DFT results

crystal; symmetry; case; functional; remark; result
180° ferroelectric domain wall lying in the (11-20) plane of wurtzite ZnSe; -; the armchair inversion boundary, at +3% biaxial strain across the polar axis; r2SCAN+rVV10; -; "mean Zn bond length in the bulk-like region of a domain 2.479 Å; d_mean(Zn) at the domain wall 2.484 Å; mean Zn bond length at the transition state for domain-wall motion 2.473 Å"
gaseous Ge(OH)3; -; name: trihydroxogermanium; B2GP-PLYP-D3(BJ)//ωB97X-D3(BJ); not checked against measurements; "vertical ionization potential 8.85 eV; first adiabatic ionization energy 7.64 eV; electron affinity at the fixed neutral geometry 1.51 eV; adiabatic electron affinity EA_ad 2.46 eV; vertical detachment energy of the anion 3.30 eV"
gas-phase dissociative electron attachment e⁻ + Sn(O)Me → SnO + CH3⁻; -; -; r2SCAN-D4//ωB97X-D3(BJ); not checked against measurements; 0 K thermochemical threshold energy 0.75 eV
amorphous oxide with a metal composition of In:Ga:Zn = 4:2:3; -; "O atom (bonded to 2 In and 1 Ga; to 2 In and 2 Ga without the defect; 2.04 Å from the defect) at an O vacancy (charge +2; the missing O was bonded to 2 In, 1 Ga and 1 Zn; nearest metals Zn at 2.0 Å, In at 2.3 Å, In at 2.4 Å, Ga at 2.5 Å and Ga at 2.7 Å)"; DFT (r2SCAN); "such values missed their lab check; a learned potential made the glass"; "¹⁷O quadrupole coupling constant (C_Q) 5.07 MHz; quadrupole asymmetry parameter η 0.20"
Ca/Ge co-doped rocksalt AlN with 12.5% Ca and 12.5% Ge on the cation sites; -; stress-free, one quasi-random Al36Ca6Ge6N48 cell; r2SCAN+rVV10; -; unit-cell volume per cation site 18.13 Å^3
bare RuAl(110) surface; -; "surface Ru atom (bonded to 6 Al and 4 Ru, and to O and C of the adsorbate; 0.1 Å above the adsorbate-free surface's top heavy atom; one of 4 alike) beside intact adsorbed Cr(CO)6, coverage 1.00 per nm²"; RPBE ΔSCF on r2SCAN+rVV10 geometries; "its lab check passed, but had no case like this; at best metastable, as a reacted form is lower"; ΔEB(Ru 3d5/2) relative to the substrate line 0.30 eV
dissociation of adsorbed BH3 into adsorbed BH2 and H on F-precovered Mo(110) (10.7 F atoms per nm²); -; 1.12 nm² cell; RPBE//rev-vdW-DF2; "the layer has a lower arrangement that the search missed; the layer rearranges into a higher form than its reference, and a lower one may exist"; ΔETS relative to the clean surface (gas-phase reference for both) 0.18 eV
clean Si(001)-2×1; -; band of the wag of SiH2 bonded to two Ge (one mode per cell) at the reacting site after the step SiH2(g) → SiH2* (at neighbouring atoms of two dimers in one row (bare Ge and bare Ge)), 2.4 nm² cell; r2SCAN+rVV10; "not checked against measurements; this method's intensities are noisy on Si and Ge, and weak ones by twofold or more; the product may have lower forms"; infrared intensity I⊥ (per cell, field perpendicular to the surface plane) 0.4 km/mol
the reaction SiClI3* → SiI3* + Cl* on Ni-terminated δ-Ni2Si(100) (axes b < a < c); -; -; optB88-vdW//rev-vdW-DF2; "the same calculation in rev-vdW-DF2 missed its lab check; DFT didn't follow the whole path"; "activation energy (Ea) relative to the adsorbed reactant state 0.12 eV; apparent activation barrier, referenced to the gas-phase reactant -1.81 eV"
Σ29 (423)[11-2] symmetric tilt grain boundary in CsCl-type RhAl; -; -; RPBE; not checked against measurements; γGB 1.364 J m-2
scandium-doped wurtzite AlN (16.7% of cation sites); -; (0001) film at +1% biaxial strain, one quasi-random Al40Sc8N48 cell, lowest unconstrained path found for polarization reversal in 48 formula units; r2SCAN+rVV10; -; "volume per cation site (TS) 22.38 Å^3; c/a ratio at the saddle point 1.560; calculated VBM–CBM gap (at the transition state) 3.85 eV"
otherwise H-terminated Si(110); -; "reaction SiH2CH3* + H* → SiH2* + CH4(g) (elimination from an adsorbed fragment; the group's CH3 leaves with the other site's H) at two bonded surface atoms (Ge-SiH2CH3 and Ge-H), 1.25 nm² cell"; rev-vdW-DF2//r2SCAN+rVV10; not checked against measurements; reaction energy (to the separated products, at the best site found) 1.24 eV
amorphous oxide with a metal composition of In:Ga:Zn = 4:1:1; -; "O atom (bonded to 2 In and 1 Ga; 3.25 Å from the defect) at an O vacancy (charge +2; the missing O was bonded to 4 In; nearest metals In at 2.2 Å, In at 2.2 Å, In at 2.7 Å, In at 3.4 Å and In at 3.7 Å)"; DFT (r2SCAN); "such values missed their lab check; a learned potential made the glass; includes a lasting rearrangement of the glass"; "¹⁷O quadrupole coupling constant (C_Q) 4.67 MHz; quadrupole asymmetry parameter η 0.20"
HCOOH adsorbed on TiN(111) terminated by a complete O layer on the sites of the next N layer; -; coverage 1.08 per nm², reacted: split into CHO2 (on Ti) and H (on O), 1 O-H bond opened; rev-vdW-DF2; "not checked against measurements; an idealized termination; other products may be lower"; reactive adsorption energy E_ads vs. gas-phase adsorbate (more negative = stronger binding) -1.04 eV
(101) surface of α-cristobalite SiO2 with 4.9 Q³ silanols/nm²; -; band of the O-H stretch of hydrogen-bonded OH bonded to Si (2 modes per cell) at the reacting site before the step Hf-O-H* + SiCl4 → Hf-O-SiCl3* + HCl (earlier: HfCl4 binds at O-H and loses Cl as HCl, then H2O replaces the grafted group's Cl with OH, releasing HCl (three times)), 1.6 nm² cell; rev-vdW-DF2; such values missed their lab check in r2SCAN+rVV10; intensity-weighted harmonic frequency ΣI_iω_i/ΣI_i 3206 cm-1
Pt (platinum); Fm-3m; free-standing (110) slab, 0.42 nm thick,, 3 atomic layers; RPBE on rescaled PBEsol geometries; not checked against measurements; "excess energy with respect to bulk at 0 K 0.783 eV per atom; surface excess energy based on nominal area at 0 K 1.67 J m-2"
substitutional Pd on the Ta site in amorphous Ta2N; -; mean over sites; RPBE on r2SCAN geometries; "not checked against measurements; a learned potential made the glass; only 2 sites gave a value; sites were chosen for an easy hop of the host's atom"; Em (hop into adjacent Ta vacancy) 0.26 eV
reaction Ru(C6H6)(chd)* → Ru(cyclo[CCHCHCHCHCH])(chd)* + H* on Ru(10-15); -; chd: 1,3-cyclohexadiene; r2SCAN+rVV10//rev-vdW-DF2; the same calculation in rev-vdW-DF2 missed its lab check; "activation energy (Ea) relative to the adsorbed reactant state 0.24 eV; apparent activation barrier, referenced to the gas-phase reactant -4.44 eV"
TiSi2 (titanium disilicide); Fddd; silver diffusing by the vacancy mechanism, on Ti's site, paired with a vacancy of Ti, axes a < b < c; PBEsol on r2SCAN geometries; "not checked against measurements; an upper bound; activation energies built on it missed their lab check"; "3D migration barrier 4.24 eV; highest saddle-point energy for solute jumps, relative to the most stable solute–vacancy pair 3.73 eV"
Cl substitutional at the Bi site of freestanding single-layer BiOCl; -; -; hybrid DFT (HSE06); "one charge is never the lowest in HSE06 (negative U); such values missed their lab check"; "E(2+/+) - E_VBM 1.09 eV; E_CBM - E(2+/+) 2.68 eV; vacuum-referenced (+2/+1) charge transition level -7.09 eV; E(+/0) - E_VBM 0.41 eV; E_CBM - E(+/0) 3.36 eV; vacuum-referenced (+1/0) charge transition level -7.77 eV"
gas-phase reaction ZrCp2Cl2 + H2O → ZrCp2Cl(OH) + HCl; -; -; CCSD(T)//PBE0-D3(BJ); "not checked against measurements; the saddle lies below the separated products; the barrier from the reactants' complex may be much higher"; single-step enthalpy barrier at 298 K from separated reactants 29.5 kJ mol⁻¹
H/Ge(100)-(2×1) at 1 ML coverage (one H on each dimerized Ge); -; band of the Ge-H stretch of GeH bonded to three Ge (3 modes per cell) at the reacting site before the step Ge-H* + MoO2Cl2 → Ge-MoO2Cl* + HCl, 1.3 nm² cell; DFT (PBEsol); -; intensity-weighted harmonic frequency ΣI_iω_i/ΣI_i 1998 cm-1
Cu; Fm-3m; free-standing 0.76 nm thick (110) film, 6 atomic layers, with 5.5 N atoms/nm² adsorbed in an ordered layer on the top face, 300 K, current along [1-10]; RPBE on rescaled r2SCAN geometries; not checked against measurements; "ballistic conductance per unit width for a Fermi level shift of -0.2 eV 5.87 G₀/nm; ballistic conductance per unit width for a Fermi level shift of -0.1 eV 4.82 G₀/nm; ballistic conductance per unit width for a Fermi level shift of +0.1 eV 4.57 G₀/nm; ballistic conductance per unit width for a Fermi level shift of +0.2 eV 5.94 G₀/nm"
titanium–zirconium neutral-atom pair in isolation; -; lowest electronic state found, the interaction energy over the bare nuclei's repulsion; scalar-relativistic r2SCAN; "not checked against measurements; r2SCAN's free Ti atom has a configuration that isn't the lowest in CCSD(T); r2SCAN's free Zr atom has a configuration that isn't the lowest in CCSD(T)"; "ratio of the interatomic potential to the unscreened nuclear Coulomb repulsion at 0.9 Å 0.0132; ratio of the interatomic potential to the unscreened nuclear Coulomb repulsion at 1 Å 0.00913; ratio of the interatomic potential to the unscreened nuclear Coulomb repulsion at 1.1 Å 0.00622; ratio of the interatomic potential to the unscreened nuclear Coulomb repulsion at 1.2 Å 0.00416; ratio of the interatomic potential to the unscreened nuclear Coulomb repulsion at 1.3 Å 0.00268; ratio of the interatomic potential to the unscreened nuclear Coulomb repulsion at 1.4 Å 0.00163"
diamond (carbon); -; F_{C}, in its lowest form at each charge; DFT (r2SCAN); -; "trace of the relaxation volume tensor for q = -1, EF at the VBM 7.3 Å^3; defect relaxation volume in charge state -1 at EF = E_CBM 6.5 Å^3; slope of defect formation energy vs. (001) biaxial tensile strain, charge state -1, Fermi level at VBM -368 meV/%; strain derivative of the defect formation energy for uniaxial stress along [110] (tensile strain positive), charge state -1, EF at the VBM, minimum over defect orientations -230 meV/%; max ∂E_form/∂ε for [110] uniaxial stress, tension positive, maximum taken over orientations, charge state q = -1, εF = VBM -133 meV/%"
a-Si3N4 slab terminated by NH2 (4.3 nm⁻²) and NH (4.3 nm⁻²); -; reaction N-H* + Si2Cl6 → N-Si(SiCl3)Cl2* + HCl, 1.16 nm² cell, gas at 10 Pa; transition-state theory on ωB97M-V//r2SCAN+rVV10; "r2SCAN+rVV10 missed its lab check on sticking probabilities; its edge-sharing tetrahedra may be unusually reactive; one patch of a glass that a learned potential made; the slab has a lower form"; log10 γ (γ = reaction probability per collision) at 250 °C -1.5
a-Al2O3 with an OH site density of 7.2 sites/nm²; -; "reaction [C2H3O2]* + Mo(C6H6)2 → [C2H3O2]Mo(C6H6)* + C6H6 at a full inhibitor layer of acetic acid (bound by AcOH + OH* → C2H3O2* + H2O; 5.4 per nm²), 1.11 nm² cell"; rev-vdW-DF2//r2SCAN+rVV10; "not checked against measurements; a structure isn't fully relaxed; one patch of a glass that a learned potential made; the reference layer relaxed to a lower form; the slab has a lower form"; ΔEr for non-interacting reactants going to non-interacting products 1.27 eV
3C-silicon carbide; -; Bi_{C}, charge +1, no free-carrier scattering, 1e20 defects/cm³; r2SCAN + T-matrix and Boltzmann transport; "this method missed its lab check on dopants that give free carriers; the defect's scattering is probably a little low"; κL (300 K, defect IFC perturbation only) 304 W/(m K)
loss of a C atom from CNH2* to the Al-terminated Al3Ta(110) surface, leaving NH2* + C*; -; -; RPBE//rev-vdW-DF2; -; activation energy (Ea) relative to the adsorbed reactant state 0.81 eV
freestanding HfO2 membrane with (001) faces and 2 cation layers, derived from the polar oIII polymorph (Pca2_1); -; polar axis c, with 2 H2O taken up on each face and 1 × (H⁺ taken off on the positive face and H⁺ added on the negative face) per 26 Å² cell; HSE06 on r2SCAN+rVV10 geometries; not checked against measurements; "surface energy γ (mean of both faces, relative to the crystal and free H2O at 0 K) -0.10 J m-2; relative energy (references: bulk monoclinic P21/c and free H2O, 0 K) -8.9 meV per cation; energy of the uncleaved crystal above the bulk monoclinic phase (space group P21/c) 72.4 meV per cation"
amorphous oxide with a metal composition of In:Ga:Zn = 5:1:3; -; O atom (bonded to 2 In, 1 Ga and 1 Zn at 1.93 to 2.18 Å), defect-free, quenched sample 2; LAK on r2SCAN geometries; "such values missed their lab check; a learned potential made the glass"; ¹⁷O quadrupole coupling constant (C_Q) -2.65 MHz
γ′-tetranickel nitride; -; -; rev-vdW-DF2; -; "maximum phonon frequency without LO-TO splitting 646 cm-1; phonon zero-point energy 0.044 eV per atom; lattice vibrational entropy at T = 298 K per mol of formula units 156.3 J/(mol K)"